Simulation summary

Task: estimate the PBEsol result for CdHgZn2S4 (#8) (remark: doubtful).
Answer: mean high-frequency relative permittivity 7.128 and directionally averaged long-wavelength refractive index 2.670

Q: What does PBEsol give for the (010) surface of Zr4CN3 (#12) (4.9-Å-thick slab)?
A: The surface formation energy is 3.2 J/m2.

Q: What does r2SCAN give for a sheet of InI (Cmcm) (2 layers)?
A: The calculated minimum direct band gap is 2.058 eV.

Q: What does HSE06@PBE give for a (110) surface slab of InP (≈8 Å thick, P → As substitution at the outermost P sites)?
A: The ionisation energy is 5.3 eV.

Q: What does PBEsol give for Si substituting for B in a sheet of BAs (1 in 16) (remark: doubtful: it includes the strain energy of another functional's geometry)?
A: The ΔE_sub is 0.8 eV.

Task: estimate the PBE result for YAl2N3 (#11).
Answer: calculated energy gap 1.6 eV

Task: estimate the PBE+D3(BJ) result for a two-dimensional crystal of InPN2 (#156) (layer count 2) (remark: doubtful).
Answer: E_vac − EF 4.8 eV

Task: estimate the PBEsol result for the (010) surface of VW3 (Cmmm) (8.9 Å film).
Answer: surface formation energy 3.5 J/m2

Q: What does PBE give for a hafnium atom occupying a titanium lattice site (14-fold site) in Ti5Nb (#191) (site fraction 1/30)?
A: The electronic density of states near the Fermi level (within about 0.4 eV) is 1.324 states/eV per atom.

Q: What does revPBE give for Ni3S4 (#141)?
A: The electronic density of states near the Fermi level (within about 0.4 eV) is 0.577 states/eV per atom.

Task: estimate the PBE result for the (10-10) surface of Cd3Hg3S3TeSe2 (#157) (6.4-Å-thick slab).
Answer: EA 4.1 eV

Q: What does PBE+D3(BJ) give for TaSnS4 (#10)?
A: The avg. interlayer spacing is 5.639 Å.

Task: estimate the PBEsol result for the (11-20) surface of CoAlO3 (#148) (4.8-Å-thick slab).
Answer: surface formation energy 2.1 J/m2

Task: estimate the PBE result for a neutral vacancy on the silver sublattice in delafossite AgInO2 (28-atom supercell).
Answer: average displacement of first-nearest-neighbor atoms away from the defect site 0.041 Å and maximum host-atom displacement Δr_max 0.054 Å

Task: estimate the PET-MAD-S 1.6 (machine-learned potential) result for the (110) surface of HfTiSi4 (F222) (8.4 Å film).
Answer: surface formation energy 2.3 J/m2

Q: What does PBEsol give for Ag2TaNbO6 (#146)?
A: The ΔEf is -1.9 eV atom⁻¹.